1. 3R-CuInO2: DFT (r2SCAN) theoretical Kane energy of the transition across the least direct gap 0.00 eV